DFT results

According to r2SCAN+rVV10, the reaction InCp → In* + C5H5* (InCp = (cyclopentadienyl)indium) at a full inhibitor layer of aniline (bound by aniline → C6H6N* + ½ H2; 2.6 per nm²), less one molecule per cell, on bare (110) face of molybdenum (1.54 nm² cell) has a shortest reacting In–C distance at the TS (of 5) of 2.72 angstrom, a longest of the 5 reacting In–C distances at the transition state of 4.76 angstrom, a reacting In···Mo separation at the transition state of 2.71 angstrom and a reacting C···Mo separation at the transition state of 2.37 angstrom.